Calculations on BaNi3Zn2 intermetallic (P6/mmm) with TM yield a formation energy of -0.09 eV/atom. With DFT (PBEsol), we obtain for CsRbCd2Bi2 intermetallic (P4mm) a lowest optical phonon at the zone centre (negative if imaginary) of 21.08 cm⁻¹. Calculations on magnesium zinc sulfide (MgZn4S5) (I-4) with DFT (PBEsol) yield a lowest optical phonon at the zone centre (negative if imaginary) of 93.24 cm⁻¹, a mean electronic relative permittivity of 5.639, a long-wavelength refractive index (mean over directions) of 2.375 and a birefringence (extraordinary less ordinary index) of -0.002. Calculations on SnSi3 (R3m) (-1.6% biaxial strain in the (0001) plane) with DFT (r2SCAN) yield a volume of 22.9 Å³/atom. With DFT (r2SCAN), we obtain for Pb3Zn2Se2Te3 (Cm) a bulk modulus of 23 GPa. Calculations on Al2S2Se (I41md) with PET-OMAD-S (machine-learned potential) yield a volume of 24.1 Å³/atom. Calculations on VAl2 (Cmmm) (on the lattice of TiAl2) with r2SCAN-L yield a calculated band gap of 0.00 eV. Calculations on Ge3Se2Te (P21/m) with GW (G0W0 from r2SCAN) yield a calculated smallest direct gap of 0.585 eV. With hybrid DFT (HSE06), we obtain for K2Pd2PtTe4 (C2/m) a volume of 31.6 Å³/atom. Calculations on defect chalcopyrite ZnGa2Se4 (I-4) with PET-OMAD-S (machine-learned potential) yield a volume of 23.5 Å³/atom. With DFT (r2SCAN), we obtain for Cs2SrPb2Se2S2 (C2/m) a volume of 35.3 Å³/atom. Calculations on P2SSe2 (R-3m) (on the lattice of As2SSe2) with M06-SX yield a calculated smallest direct gap of 1.073 eV.